Q: What does HSE06 ΔSCF on r2SCAN+rVV10 geometries give for a Ga atom (in C2H6Ga; bonded to 2 C, and to 2 O of the surface) of reacted GaMe3 (split into C2H6Ga (on O) and CH3 (on Ga)) on bare amorphous InGaZnO<sub>4</sub> substrate (surface coverage 0.86 nm⁻²) (remark: its lab check passed, but had no case like this; one small patch, and a learned potential made the glass; its calibration, in a metal, may not carry over; other products may be lower)?
A: The Ga 2p3/2 core-level binding energy (CLBE, from the surface's pre-adsorption vacuum level, aligned to one measured peak) is 1123.10 eV.